{"compound": "orthorhombic Ag1 La1 Pd1", "space_group": "Pmma", "method": "r²SCAN", "DOS(EF) [per eV per atom]": 0.60}
{"compound": "monoclinic Ce1 S3", "space_group": "P2_1/m", "method": "r2SCAN+SOC", "valence-band spin splitting Δv [meV]": 0.00, "spin-splitting coefficient αVB [eV Å]": 0.00, "CB spin splitting [meV]": 0.00, "coefficient α of the linear-in-k spin splitting in the conduction band [eV Å]": 0.00}
{"compound": "orthorhombic Ni1 Sb7 Zr3", "space_group": "Pnma", "method": "r²SCAN", "Zr 4d electron count per atom (filled states)": 3.2, "occupied Zr 4d band center relative to the Fermi level [eV]": -2.29, "Ni 3d electron count per atom (filled states)": 8.9, "occupied Ni 3d band center relative to the Fermi level [eV]": -2.20, "Sb 5s electron count per atom (filled states)": 1.6, "occupied Sb 5s band center relative to the Fermi level [eV]": -9.54}
{"compound": "monoclinic Ga2 Pt4 Zn5", "space_group": "P2/m", "method": "r²SCAN", "Pt 5d electron count per atom (filled states)": 9.2, "occupied Pt 5d band center relative to the Fermi level [eV]": -3.90, "Zn 3d electron count per atom (filled states)": 10, "occupied Zn 3d band center relative to the Fermi level [eV]": -7.64, "Ga 4s electron count per atom (filled states)": 1.2, "occupied Ga 4s band center relative to the Fermi level [eV]": -7.10}
{"compound": "monoclinic Cu2 Fe3 Pd4", "space_group": "C2/m", "method": "r²SCAN", "DOS(EF) [per eV per atom]": 0.53}
{"compound": "monoclinic C6H12CuN2O4", "space_group": "P2_1/c", "method": "r2SCAN+rVV10", "splitting between the top valence band and the next same-spin band [eV]": 0.22}
{"compound": "CaC2-type LuC2", "space_group": "I4/mmm", "method": "r²SCAN", "cell volume per atom [A^3/atom]": 12.7}
{"compound": "MgPd5Ag2", "space_group": "I4/mmm", "method": "r²SCAN", "cell volume per atom [A^3/atom]": 15.6}